crystal; space group; case; functional; surface energy [J/m2]
Ca2CuO3 (dicalcium cuprate); Immm; (100) slab, 4.8 Å thick layer; DFT-PBEsol; 1.72